Simulation summary

[PBE+U] Ba2SrCr3O9 (P1): volume = 13.3 A^3/atom